formula; system; theory; remark; orientationally averaged static dielectric constant, clamped cell; out-of-plane static permittivity at fixed strain, long axis along the film normal and twofold axis in plane; direction-averaged optical permittivity; lowest eigenvalue of the clamped static dielectric tensor; intermediate principal static dielectric constant (strain-clamped); largest principal static dielectric constant at fixed strain
m-phase Hf0.5Zr0.5O2 (P21/c) containing aluminum at 6.25% and tantalum at 6.25% of all cations; clamped to the polar phase's (001) plane at 0% biaxial strain, in its own lowest orientation, one quasi-random Hf14Zr14Al2Ta2O64 cell; DFT-r2SCAN; not checked against measurements; 19.7; 16.4; 4.72; 16.2; 21.1; 21.8